Calculated properties

Formula	Space group	System	Theory	Quasiparticle mass renormalization
CoCr2Se4	C2/m	(001) facet, slab thickness = 5.4 Å	PBEsol+DMFT	1.992